Crystal  Symmetry  System  Method  Result
cubic Y2O3  Ia-3  vacancy of Y next to interstitial H, charge -2, on the Y site with 6 O at 2.25 to 2.33 Å  DFT-r2SCAN  average net Bader charge of 2 yttrium atoms at a distance of 3.5 Å from the defect centre 2.21 e; average net Bader charge of 2 yttrium atoms at a distance of 3.7 Å from the defect centre 2.20 e; Bader atomic charge at a single Y site (distance to defect centre: 3.8 Å) 2.19 e; Bader atomic charge at a single O site (distance to defect centre: 4.0 Å) -1.47 e; average net Bader charge of 2 yttrium atoms at a distance of 4.0 Å from the defect centre 2.20 e
single Y atom on freestanding pristine monolayer WS2 in the 1H phase  -  where it lands  r2SCAN+rVV10  QB(Y) 1.11 e; atomic moment of yttrium by Hirshfeld analysis 1.43 μ_B; M_tot 3 μ_B; nearest-neighbour Y–S distance 2.66 Å; nearest-neighbour Y–W distance 3.48 Å
isolated Y atom on substrate-free 1H-MoTe2 single layer with a through-thickness Te divacancy, one Te atom missing from each face at the same lateral site  -  where it lands  r2SCAN+rVV10  QB(Y) 1.52 e; atomic moment of yttrium by Hirshfeld analysis 0.05 μ_B; M_tot 1 μ_B; nearest-neighbour Y–Mo distance 2.83 Å; nearest-neighbour Y–Te distance 3.22 Å
one Y atom on free-standing graphene with a trivacancy  -  where it lands  r2SCAN+rVV10  QB(Y) 1.88 e; atomic moment of yttrium by Hirshfeld analysis 0.05 μ_B; M_tot 1 μ_B; nearest-neighbour Y–C distance 2.25 Å